Calculated properties

At the PBEsol level, Bi substituting for Si in La3CuSiS7 (P63) (1 in 4) shows a substitution energy of 3.24 eV. According to HSE06, the point defect Zr_Ti in cubic TiTaWAl (F-43m) (substitution level 1/8) has a substitution energy of 0.46 eV. According to PBEsol, Sc substituting for Nb in NbS (P-3m1) (1 in 18) has a substitution energy of -1.79 eV. At the HSE06 level, the point defect W_Sc in orthorhombic ScNiZn4 (Pmma) (substitution level 1/4) shows a substitution energy of 3.22 eV. According to SevenNet-l3i5 (machine-learned potential), Cl substituting for C in V2AlC MAX phase (P63/mmc) (1 in 8) has a substitution energy of 2.38 eV. According to r²SCAN+D3(BJ), the point defect Sb_S (site 2 of 3) in triclinic In2S3 (P1) (substitution level 1/21) (remark: doubtful: this method may have relaxed the cell to another structure than the given one) has a substitution energy of 2.70 eV. According to rVV10, Sb substituting for Nb (site 2 of 2) in TaNb2MoS8 (P1) (1 in 4) has a substitution energy of 4.72 eV. At the optB88-vdW level, the point defect Sn_Cu in stannite Cu2CdGeSe4 (substitution level 1/8) (remark: doubtful: it includes the strain energy of another functional's geometry) shows a substitution energy of 0.73 eV.